Calculated properties

With transition-state theory on HSE06-D3(BJ)//r2SCAN+rVV10, we obtain for the reaction Mo(cht)(CO)3 → Mo(cht)(CO)2* + CO (Mo(cht)(CO)3 = tricarbonyl(cycloheptatriene)molybdenum) at a full inhibitor layer of trimethoxy(propyl)silane (bound by Si(nPr)(OMe)3 + H* → SiC5H13O2* + CH4O; 2.8 per nm²), less one molecule per cell, on non-crystalline SiO₂ with 4.1 surface OH groups per square nanometer (1.45 nm² cell, gas at 10 Pa) (remark: not checked against measurements; from a constrained structure, not a true saddle; one patch of a glass that a learned potential made; the slab has a lower form; with estimated vibrations) a base-10 logarithm of the per-site net rate in s⁻¹ at 150 °C, assuming no competing reactions of -8.8, a base-10 logarithm of the per-site net rate in s⁻¹ at 250 °C, assuming no competing reactions of -7.4 and a base-10 logarithm of the per-site net rate in s⁻¹ at 350 °C, assuming no competing reactions of -6.4.